DFT results

a neutral Mg atom interacting with a neutral Cu atom in vacuum (lowest electronic state found, classical scattering by the repulsive part of the potential, by centre-of-mass energy) was studied in scalar-relativistic CCSD(T) (remark: not checked against measurements), where its transport cross-section σtr at E = 100 eV equals 2.82 Å², its transport cross-section σtr at E = 300 eV equals 1.68 Å², its transport cross-section σtr at E = 1000 eV equals 0.801 Å² and its transport cross-section σtr at E = 3000 eV equals 0.367 Å².

a neutral Ga atom interacting with a neutral Pb atom in vacuum (lowest electronic state found, classical scattering by the repulsive part of the potential, by centre-of-mass energy) was studied in scalar-relativistic MP2 (remark: not checked against measurements), where its transport cross-section σtr at E = 100 eV equals 4.83 Å² and its transport cross-section σtr at E = 300 eV equals 3.17 Å².

Within scalar-relativistic CCSD(T), a neutral Li atom interacting with a neutral Re atom in vacuum (lowest electronic state found, classical scattering by the repulsive part of the potential, by centre-of-mass energy) (remark: not checked against measurements) is found to have a transport cross-section σtr at E = 100 eV of 2.08 Å², a transport cross-section σtr at E = 300 eV of 1.14 Å², a transport cross-section σtr at E = 1000 eV of 0.519 Å² and a transport cross-section σtr at E = 3000 eV of 0.220 Å².

an isolated pair of neutral Li and S atoms (lowest electronic state found, classical scattering by the repulsive part of the potential, by centre-of-mass energy) was studied in scalar-relativistic ωB97M-V (remark: not checked against measurements), where its transport cross-section σtr at E = 100 eV equals 1.39 Å², its transport cross-section σtr at E = 300 eV equals 0.672 Å², its transport cross-section σtr at E = 1000 eV equals 0.247 Å² and its transport cross-section σtr at E = 3000 eV equals 0.0761 Å².

a neutral Ta atom interacting with a neutral Bi atom in vacuum (lowest electronic state found, classical scattering by the repulsive part of the potential, by centre-of-mass energy) was studied in scalar-relativistic LDA (remark: not checked against measurements), where its transport cross-section σtr at E = 100 eV equals 5.98 Å², its transport cross-section σtr at E = 300 eV equals 3.92 Å², its transport cross-section σtr at E = 1000 eV equals 2.30 Å² and its transport cross-section σtr at E = 3000 eV equals 1.34 Å².

a neutral Kr atom interacting with a neutral Zr atom in vacuum (lowest electronic state found, classical scattering by the repulsive part of the potential, by centre-of-mass energy) was studied in scalar-relativistic r²SCAN (remark: not checked against measurements), where its transport cross-section σtr at E = 100 eV equals 5.06 Å², its transport cross-section σtr at E = 300 eV equals 3.06 Å², its transport cross-section σtr at E = 1000 eV equals 1.58 Å² and its transport cross-section σtr at E = 3000 eV equals 0.827 Å².

Within scalar-relativistic MP2, an isolated pair of neutral N and Ni atoms (lowest electronic state found, classical scattering by the repulsive part of the potential, by centre-of-mass energy) (remark: not checked against measurements; far from CCSD(T), as second order isn't enough) is found to have a transport cross-section σtr at E = 100 eV of 1.89 Å², a transport cross-section σtr at E = 300 eV of 1.11 Å², a transport cross-section σtr at E = 1000 eV of 0.558 Å² and a transport cross-section σtr at E = 3000 eV of 0.237 Å².

a neutral Be atom interacting with a neutral Co atom in vacuum (lowest electronic state found, classical scattering by the repulsive part of the potential, by centre-of-mass energy) was studied in scalar-relativistic ωB97M-V (remark: not checked against measurements), where its transport cross-section σtr at E = 100 eV equals 1.61 Å², its transport cross-section σtr at E = 300 eV equals 0.876 Å², its transport cross-section σtr at E = 1000 eV equals 0.369 Å² and its transport cross-section σtr at E = 3000 eV equals 0.147 Å².

a neutral Ar atom interacting with a neutral Sb atom in vacuum (lowest electronic state found, classical scattering by the repulsive part of the potential, by centre-of-mass energy) was studied in scalar-relativistic Hartree-Fock (remark: not checked against measurements), where its transport cross-section σtr at E = 100 eV equals 4.80 Å², its transport cross-section σtr at E = 300 eV equals 2.78 Å², its transport cross-section σtr at E = 1000 eV equals 1.41 Å² and its transport cross-section σtr at E = 3000 eV equals 0.684 Å².

a neutral Kr atom interacting with a neutral Tl atom in vacuum (lowest electronic state found, classical scattering by the repulsive part of the potential, by centre-of-mass energy) was studied in scalar-relativistic PBE0 (remark: not checked against measurements), where its transport cross-section σtr at E = 100 eV equals 5.48 Å², its transport cross-section σtr at E = 300 eV equals 3.46 Å², its transport cross-section σtr at E = 1000 eV equals 1.97 Å² and its transport cross-section σtr at E = 3000 eV equals 1.07 Å².

Within scalar-relativistic Hartree-Fock, a neutral In atom interacting with a neutral Os atom in vacuum (lowest electronic state found, classical scattering by the repulsive part of the potential, by centre-of-mass energy) (remark: not checked against measurements) is found to have a transport cross-section σtr at E = 100 eV of 5.66 Å², a transport cross-section σtr at E = 300 eV of 3.62 Å², a transport cross-section σtr at E = 1000 eV of 2.08 Å² and a transport cross-section σtr at E = 3000 eV of 1.18 Å².

Within scalar-relativistic CCSD(T), an isolated pair of neutral As and Te atoms (lowest electronic state found, classical scattering by the repulsive part of the potential, by centre-of-mass energy) (remark: not checked against measurements) is found to have a transport cross-section σtr at E = 100 eV of 4.89 Å² and a transport cross-section σtr at E = 300 eV of 3.07 Å².

Within scalar-relativistic ωB97M-V, an isolated pair of neutral S and Rb atoms (lowest electronic state found, classical scattering by the repulsive part of the potential, by centre-of-mass energy) (remark: not checked against measurements) is found to have a transport cross-section σtr at E = 100 eV of 4.07 Å², a transport cross-section σtr at E = 300 eV of 2.38 Å², a transport cross-section σtr at E = 1000 eV of 1.13 Å² and a transport cross-section σtr at E = 3000 eV of 0.534 Å².

Within scalar-relativistic PBE0, an isolated pair of neutral O and Cu atoms (lowest electronic state found, classical scattering by the repulsive part of the potential, by centre-of-mass energy) (remark: not checked against measurements) is found to have a transport cross-section σtr at E = 100 eV of 2.13 Å², a transport cross-section σtr at E = 300 eV of 1.22 Å², a transport cross-section σtr at E = 1000 eV of 0.604 Å² and a transport cross-section σtr at E = 3000 eV of 0.271 Å².

a neutral Li atom interacting with a neutral Mo atom in vacuum (lowest electronic state found, classical scattering by the repulsive part of the potential, by centre-of-mass energy) was studied in scalar-relativistic Hartree-Fock (remark: not checked against measurements), where its transport cross-section σtr at E = 100 eV equals 2.03 Å², its transport cross-section σtr at E = 300 eV equals 1.03 Å², its transport cross-section σtr at E = 1000 eV equals 0.443 Å² and its transport cross-section σtr at E = 3000 eV equals 0.167 Å².

Within scalar-relativistic LDA, a neutral N atom interacting with a neutral Si atom in vacuum (lowest electronic state found, classical scattering by the repulsive part of the potential, by centre-of-mass energy) (remark: not checked against measurements) is found to have a transport cross-section σtr at E = 100 eV of 1.93 Å², a transport cross-section σtr at E = 300 eV of 0.968 Å² and a transport cross-section σtr at E = 1000 eV of 0.408 Å².